Calculated properties

monoclinic HfO2 [P21/c], (001) surface, 7.8 Å film
functional: LAK
EA: 2.92 eV
observed: HfO2 (phase not stated): electron affinity = 2.5 eV

CoPW (0 1 0) surface [Pnma], 3.8 Å thick layer
functional: GGA-PBE
average distance from each atom to its closest neighbor: 2.299 Å
z_max − z_min of the slab's atomic positions: 2.243 Å
shortest interatomic distance: 2.200 Å

Rh2SbSe8 [P-1]
functional: GGA-PBEsol
remark: doubtful: the cell and its end members may not have kept one structure
alloy formation enthalpy from the R-3 parent compounds Rh3Se8 and Sb3Se8: 28.07 meV/atom

α-quartz GeO2 [P3221]
functional: LDA
lattice constant a: 4.889 Å
c-axis length: 5.626 Å
observed: a = 4.972, c = 5.684 Å (trigonal, C8 type)